Calculated properties

a free-standing (-111) film of 6 cation layers cut from monoclinic (P21/c) HfO2, with 2 H2O taken up on each face, doped with 2 Al for Hf and 1 O vacancy per 44 Å² cell, dopants in the outermost cation layer / PBEsol on r2SCAN+rVV10 geometries (remark: not checked against measurements; includes a lasting rearrangement of the host; sensitive to the arrangement of H) / change on doping in the vacuum-level step (face near the dopants minus far face): -0.78 eV
free-standing (111) slab of polar orthorhombic (Pca21) ZrO₂ with 6 cation layers, polar axis c, 1×2 cell, with 2 × (OH⁻ added on the positive face and H⁺ added on the negative face), doped with 2 Y for Zr and 1 O vacancy per 92 Å² cell, dopants in the outermost cation layer at the polarization's positive face / r2SCAN on r2SCAN+rVV10 geometries (remark: not checked against measurements; sensitive to the arrangement of H) / change on doping in the vacuum-level step (polarization's positive face minus polarization's negative face): 0.02 eV
free-standing (001) slab of polar orthorhombic (Pca21) Hf₀.₅Zr₀.₅O₂ with 6 cation layers, polar axis c, Hf and Zr in alternate planes, 1×2 cell, with 2 × (OH⁻ added on the positive face and H⁺ added on the negative face), doped with 2 In for Hf and 1 O vacancy per 53 Å² cell, dopants in the outermost cation layer at the polarization's positive face / r2SCAN on r2SCAN+rVV10 geometries (remark: not checked against measurements; includes a lasting rearrangement of the host; sensitive to the arrangement of H) / change on doping in the vacuum-level step (polarization's positive face minus polarization's negative face): 0.69 eV
free-standing (111) slab of polar orthorhombic (Pca21) Hf₀.₅Zr₀.₅O₂ with 6 cation layers, polar axis c, Hf and Zr in alternate planes, with 1 × (OH⁻ added on the positive face and H⁺ added on the negative face), doped with 1 Ti for Hf per 45 Å² cell, dopants in the outermost cation layer at the polarization's negative face / r2SCAN+rVV10 (remark: not checked against measurements; sensitive to the arrangement of H) / change on doping in the vacuum-level step (polarization's positive face minus polarization's negative face): -0.12 eV